DFT results

formula	case	functional	remark	result
TMS-capped α-cristobalite SiO2(101) (2.4 OTMS/nm², 2.4 OH/nm²)	etch step (*O)Si(CH3)3 + SF4(g) → (*O)SiF(CH3)2 + CH3(SF3)(g) (SF4 replacing CH3), surface unit cell of 1.63 nm²	ωB97M-V//r2SCAN+rVV10	not checked against measurements; a better way to the gas may need less	energy change on desorption of the gaseous product 0.62 eV
O vacancy in a-InGaZnO4	sample average	HSE06 + transition-state theory with r2SCAN prefactors	a learned potential made the glass; not checked against measurements	effective activation energy of defect diffusion, charge state +2, 100 to 400 °C 1.38 eV
reaction Ru(C6H6)(chd)* → Ru(cyclo[CCHCHCHCHCH])(chd)* + H* on Ru(0001) precovered with 10.1 H per nm²	1.59 nm² cell, chd: 1,3-cyclohexadiene	RPBE//rev-vdW-DF2	the search may have missed a lower arrangement of the layer; the reactant is unbound in this method, so this means little	activation energy from the adsorbed reactant 0.45 eV
aminated monoclinic HfO2(001), with 3.8 bridging NH2 and 3.8 bridging OH per nm²	etch step *Hf + *OH + HF(g) + NH3(g) → *Hf-F + H2O(g) + NH3(g) (HF turning OH into H2O, with NH3 as the proton's relay), 1.06 nm² cell	rev-vdW-DF2//r2SCAN+rVV10	not checked against measurements; the surface is metastable, as it has a lower form	co-adsorption energy of both molecules before reaction (negative if bound) -1.61 eV
reaction 4 MoOCl3(g) + 8 HCOOH(g) → Mo(s) + 3 MoCl4(g) + 8 CO2(g) + 4 H2(g) + 4 H2O(g)	-	RPBE//rev-vdW-DF2	this method missed its lab check, putting depositions too far uphill	electronic energy change of the reaction, ΔE -0.43 eV; thermodynamic driving force as ΔG of reaction at 200 °C, each gas at 1 bar -4.71 eV; thermodynamic driving force as ΔG of reaction at 300 °C, each gas at 1 bar -5.43 eV; thermodynamic driving force as ΔG of reaction at 400 °C, each gas at 1 bar -6.16 eV
initially bare Si(100), with buckled dimers (p(2×2)), then modified (added F: 3.4 per nm²)	recoil ejection of F from the surface, kick along the outward normal to the F atom, which has 1 F-Si bond to the surface and is outermost, 1.18 nm² cell at 0 K	DFT-r2SCAN	-	F–Si bond length to the surface before the recoil 1.61 Å; Bader partial charge on the recoil fluorine atom before it is kicked -0.85 e
an extra Al atom in amorphous MgAl2O4	charge +1, Fermi level at mid-gap, mean over cells' lowest sites	PBEsol on r2SCAN geometries	not checked against measurements; a learned potential made the glass	E_sol vs. bulk Al 0.44 eV; incorporation energy relative to an isolated Al atom -3.37 eV
β-Si3N4(10-10) after adsorption of 9.1 chlorine atoms per nm² on the clean surface	reaction HCl(g) → Cl(surface) + 1/2 H2(g), surface unit cell of 1.32 nm²	RPBE//r2SCAN+rVV10	not checked against measurements; a rebuilt layer, which a real surface needn't reach	ΔEr averaged over coverage from 0 to this value -0.24 eV